Computed values

Task: estimate the hybrid DFT (HSE06) result for monoclinic Al6SbAs5 (Cm).
Answer: formation energy per atom -0.29 eV atom⁻¹

Q: What does DFT-PBEsol give for tetragonal Mg2Zr2Hg (I4/mmm)?
A: The formation energy per atom is -0.10 eV atom⁻¹.

Q: What does DFT (r2SCAN) give for tetragonal Y2GaSb4 (P-4m2)?
A: The formation energy per atom is -0.74 eV atom⁻¹.

Task: estimate the DFT (LDA) result for monoclinic Ag2HgGeS2Te2 (C2).
Answer: formation energy per atom -0.17 eV atom⁻¹

Q: What does PET-OMat-S (machine-learned potential) give for tetragonal Hf3Zn (P4/mmm)?
A: The formation energy per atom is -0.12 eV atom⁻¹.

Q: What does DFT-PBEsol give for monoclinic ScYTa2O8 (P2)?
A: The formation energy per atom is -3.28 eV atom⁻¹.

Q: What does PET-OMat-S (machine-learned potential) give for monoclinic Ba2Al3GaSe8 (Pm)?
A: The formation energy per atom is -1.26 eV atom⁻¹.

Task: estimate the DFT-PBEsol result for MgPd2Ga (Fm-3m).
Answer: formation energy per atom -0.73 eV atom⁻¹

Task: estimate the DFT (r2SCAN) result for rhombohedral Mg3Cd2Se5 (R-3m).
Answer: formation energy per atom -1.13 eV atom⁻¹

Task: estimate the LDA+SOC result for HfZrCSe (P63mc) (remark: doubtful: it includes the strain energy of another functional's geometry).
Answer: formation energy per atom -1.31 eV atom⁻¹

Task: estimate the DFT (LDA) result for AgCuPbSiTe4 (I-4).
Answer: formation energy per atom -0.03 eV atom⁻¹

Task: estimate the DFT-PBEsol result for SbCu (P63/mmc).
Answer: formation energy per atom 0.00 eV atom⁻¹

Task: estimate the TM result for AgZn2Al (I-4m2).
Answer: formation energy per atom 0.02 eV atom⁻¹

Q: What does PET-MAD-S 1.6 (machine-learned potential) give for Ti2Ge (I4/mmm)?
A: The formation energy per atom is -0.52 eV atom⁻¹.

Q: What does HSE06+D3(BJ) give for monoclinic InSiS3 (C2/m)?
A: The formation energy per atom is -0.75 eV atom⁻¹.

Q: What does DFT-PBEsol give for monoclinic Mg2Hg4Se5S (Cm) (remark: doubtful: it relaxed to a cell whose proportions differ from the given one's by over 8%)?
A: The formation energy per atom is -0.55 eV atom⁻¹.

Task: estimate the DFT-PBEsol result for tetragonal LaYS2 (P4/mmm).
Answer: formation energy per atom -2.16 eV atom⁻¹

Q: What does BLYP+D3(BJ) give for Sr3GaPO3 (P63/mmc) (remark: doubtful: it includes the strain energy of another functional's geometry)?
A: The formation energy per atom is -2.18 eV atom⁻¹.

Task: estimate the DFT (LDA) result for orthorhombic TaPd2 (Immm) (remark: doubtful: it includes the strain energy of another functional's geometry).
Answer: formation energy per atom -0.49 eV atom⁻¹

Q: What does r2SCAN+D4 give for trigonal Cd3Be3S5Te (P3m1) (remark: doubtful: it includes the strain energy of another functional's geometry)?
A: The formation energy per atom is -0.77 eV atom⁻¹.

Q: What does vdW-DF-cx give for hexagonal Ti4AgC2Sb (P-6m2)?
A: The formation energy per atom is -0.64 eV atom⁻¹.

Task: estimate the DFT (r2SCAN) result for cubic Y3SnSb4 (Pm-3m).
Answer: formation energy per atom -0.99 eV atom⁻¹

Q: What does DFT-PBEsol give for TaWGe (P4/nmm)?
A: The formation energy per atom is -0.07 eV atom⁻¹.

Q: What does hybrid DFT (HSE06) give for trigonal ZnCd2SSe2 (P3m1) (remark: doubtful: it includes the strain energy of another functional's geometry)?
A: The formation energy per atom is -0.57 eV atom⁻¹.

Q: What does hybrid DFT (HSE06) give for tetragonal TiNb2 (I4/mmm)?
A: The formation energy per atom is 0.09 eV atom⁻¹.

Q: What does DFT (r2SCAN) give for MgTi2Ir3 (P4/mmm)?
A: The formation energy per atom is -0.86 eV atom⁻¹.

Q: What does SCAN+rVV10 give for orthorhombic Mn4GaAl (Cmmm) (remark: doubtful: it includes the strain energy of another functional's geometry)?
A: The formation energy per atom is 0.00 eV atom⁻¹.

Task: estimate the hybrid DFT (HSE06) result for monoclinic TiPd (P2_1/m).
Answer: formation energy per atom -0.60 eV atom⁻¹

Task: estimate the DFT (LDA) result for orthorhombic V6MoRh (Cmmm).
Answer: formation energy per atom -0.21 eV atom⁻¹

Q: What does rVV10 give for trigonal AlSiS3 (P-31m)?
A: The formation energy per atom is -0.90 eV atom⁻¹.

Task: estimate the DFT-PBEsol result for monoclinic Si2GeSn (Cm).
Answer: formation energy per atom 0.22 eV atom⁻¹

Task: estimate the DFT (r2SCAN) result for tetragonal TaRh2Al (I4/mmm).
Answer: formation energy per atom -0.82 eV atom⁻¹